Calculated properties

Calculations on Al2GaInN4 in #111 ((110) in-plane biaxial strain of +2.4%) with PET-OMat-S (machine-learned potential) yield an E_strain of 15.17 meV per atom and an avg. in-plane stress (+ = tension) of 8.110 GPa.

Calculations on cubic indium nitride (uniaxial strain ε = +1% along [110]) with WC yield an E_strain of 0.646 meV per atom and a uniaxial stress (+ tensile, − compressive) of 1.296 GPa.